First-principles data

Calculations on trigonal MoW2HfN4 (P-3m1) (-1.5% (10-10) biaxial strain) with r²SCAN yield a density of states within about 0.2 eV of the Fermi energy of 0.333 states/eV per atom, an E(ε) − E(0) of 10.99 meV per atom and an average in-plane normal stress (+ tensile, − compressive) of -11.07 GPa.